DFT results

Y2FeZnC in P4/mmm, #123, +3.6% [110] uniaxial strain
functional: AM05
density of states within about 0.2 eV of the Fermi level: 0.422 states/eV per atom
energy relative to the unstrained cell: 7.077 meV/atom
uniaxial stress, positive in tension: 3.707 GPa

Sc2Se3 in R-3m, #166
functional: rev-vdW-DF2
lowest optical phonon at the zone centre (negative if imaginary): 64.52 cm⁻¹